Computed values

TeSe2 in P21 was studied in r2SCAN+rVV10, where its electron effective mass equals 0.49 m_0.
Ba₃ZnAl₄ in Pmmn was studied in r2SCAN, where its formation enthalpy equals -0.28 eV per atom.
Ca₂CdAs₂ in Cmc2₁ was studied in r2SCAN+rVV10, where its energy separation between the two highest valence bands equals 0.04 eV.
CsUPuO₆ in Imma was studied in r2SCAN+U, where its dNN(U–O) equals 2.06 Å, its dNN(Pu–O) equals 2.09 Å and its dNN(Cs–O) equals 3.38 Å.